At the GW (G₀W₀@r2SCAN) level, Ag7Zr6F31 (R-3) (+1% uniaxial strain along [11-20]) shows a theoretical smallest valence-to-conduction band gap at the same k-point of 5.869 eV.
At the hybrid DFT (HSE06) level, trigonal Hf₂TaV₃C₄ (P3̄m1) shows a cell volume per atom of 13 Å3/atom.
At the DFT-PBEsol level, Be2Cd3SSe4 (Imm2) shows a ΔH_f of -0.6 eV/atom.
At the DFT-PBEsol level, rhombohedral Sr₃Sn₂GeF₁₈ (R32) shows a median optical transition energy of 13.17 eV.